Simulation summary

Formula; Space group; Case; Functional; Remark; a [Å]; b lattice parameter [Å]; c lattice constant [Å]; Calculated density [g/cm^3]; Average nearest-neighbour interatomic distance [Å]; Shortest Cr–neighbor distance in the first coordination shell [Å]
chromium ditelluride; Pnnm; -0.5% biaxial strain in the (001) plane; PBEsol; not the ground state; 5.508; 6.483; 3.864; 7.394; 2.615; 2.615